Q: What does HSE06 give for a tetragonal Be₄B(100) slab (P4/nmm, no. 129) (6.7 Å thick film) (remark: doubtful: it includes the strain energy of another functional's geometry)?
A: The surface energy is 2.17 J/m2.

Task: estimate the PBEsol result for an orthorhombic CsBeBr₃(010) slab (Cmc2₁, no. 36) (7.1 Å thick film).
Answer: surface energy 0.08 J/m2

Task: estimate the HSE06 result for an orthorhombic Ca₆Pd₅Ag(010) slab (Cmmm, no. 65) (22.3 Å thick film) (remark: doubtful: it includes the strain energy of another functional's geometry).
Answer: surface energy 0.70 J/m2

Task: estimate the HSEsol result for a monoclinic Ag₃TeS₃(001) slab (P2₁/m, no. 11) (8.1 Å thick film) (remark: doubtful: it includes the strain energy of another functional's geometry).
Answer: surface energy 0.34 J/m2

Task: estimate the r2SCAN result for the (110) surface of BiAsSe (Pnma) (8.7 Å film).
Answer: surface energy 0.26 J/m2

Q: What does PBEsol give for a cubic PtPdCu₂(110) slab (Fm3̄m, no. 225) (10.5 Å thick film)?
A: The surface energy is 1.83 J/m2.

Task: estimate the r2SCAN result for the (10-10) surface of Pb3Se2Te (P-3m1) (11.4 Å film).
Answer: surface energy 0.38 J/m2

Task: estimate the HSE06 result for an orthorhombic YIr₂B₂(010) slab (Fddd, no. 70) (6.9 Å thick film) (remark: doubtful: it includes the strain energy of another functional's geometry).
Answer: surface energy 2.09 J/m2